compound  space group  case  method  remark  formation energy [eV per atom]
W2TiVS8  Pmm2  -  PBE+D3(BJ)  -  -1.00
Au2In2SnSb  Pmm2  -  PW91  doubtful: it includes the strain energy of another functional's geometry  -0.13
Bi4Mn3O6F6  I-43m, no. 217  -  PBE+U  -  -2.26
LiPtInGa  F-43m  -  DFT (LDA)  -  -0.58
Co3Hf3Sb4  I-43d, no. 220  -  DFT (PBE)  -  -0.45
MgGeO2  Cm, no. 8  -  rev-vdW-DF2  -  -1.96
ordered NbAs0.25P0.75  Cc, no. 9  Cc site ordering, fraction of unlike pairs = 50%  PET-MAD-S 1.6 (machine-learned potential)  -  -1.02
TaBiPb2O6  Amm2, no. 38  -  DFT (PBE)  doubtful: it includes the strain energy of another functional's geometry  -1.65
V2NdSrO5  P4/mmm, no. 123  -  DFT (PBEsol)  -  -2.77
ordered MgTe0.5Se0.5  P-6m2, no. 187  -  DFT (PBEsol)  -  -1.01
BaCaHf2O6  Fm-3m  -  DFT (PBEsol)  -  -3.41
ordered Ga0.5Al1.5O3  R3, no. 146  -  TPSS  doubtful: it includes the strain energy of another functional's geometry  -2.84
SnTa2Sr3O9  P4/mmm, no. 123  -  DFT (PBE)  -  -2.64
Ru2Co  Fmmm  -  optB86b-vdW  -  0.47
InAl3NAs3  Cm  -  DFT (PBEsol)  -  -0.45
InAl2SbAs2  Imm2  -  PET-OMAD-S (machine-learned potential)  -  -0.25